First-principles data

Calculations on rhombohedral chromium(III) hydride in #167 with r2SCAN meta-GGA yield a max. AM spin splitting of 0.16 eV and an energy by which the lowest altermagnetic ordering is favored over its best non-AM competitor of 71.8 meV per magnetic atom.